bare Cu(111), surface Cu atom (bonded to 9 Cu, and to Si and I of the adsorbate; 0.1 Å above the adsorbate-free surface's top heavy atom; one of 2 alike) beside intact adsorbed SiH2I2, coverage 1.14 per nm²; RPBE ΔSCF on r2SCAN+rVV10 geometries (remark: its lab check passed, but had no case like this; partly dissociated, with a bond stretched by over 18%; at best metastable, as a reacted form is lower); Cu 2p3/2 core-electron binding energy (CEBE) from EF on a scale anchored to one measured line 933.10 eV; Cu 2p3/2 binding energy shift relative to the substrate peak 0.29 eV